{"formula": "adsorbed SiBr₂I₂ on ZrSi₂(021) (axes c < a < b) with Si termination", "xc": "rev-vdW-DF2", "remark": "some starts fell apart, so it may be short-lived", "shortest bond from adsorbate I to surface Si [Å]": 2.90, "shortest bond from adsorbate I to surface Zr [Å]": 3.02, "longest Br-Si bond length within the adsorbate [Å]": 2.27, "longest Si-I bond length within the adsorbate [Å]": 2.71}